Formula & System & Method & Remark & Nearest-neighbour distance d_NN of Rh (neighbour: O), charge +3 [Å] & Distance of the Rh atom from the lattice site, charge +3 [Å] & Nearest-neighbour distance d_NN of Rh (neighbour: O), charge -1 [Å] & Distance of the Rh atom from the lattice site, charge -1 [Å] \\
\hline
alpha-quartz GeO2 & Rh(Ge) center & DFT (r2SCAN) & this charge state isn't settled & 1.68 & 0.13 & 1.96 & 0.11 \\